When Al4Zn [R-3m] is calculated with DFT-r2SCAN, the unscreened Drude ħω_p is 10.93 eV, the lowest bare plasma energy over all polarisations is 10.76 eV, the first (lowest) plasmon energy is 15.65 eV, the plasmonic quality factor −ε1/ε2 at 633 nm is 1.4, the solar absorptivity of the opaque material is 11 % and the luminous transmittance of a 10 nm thick film is 8 %.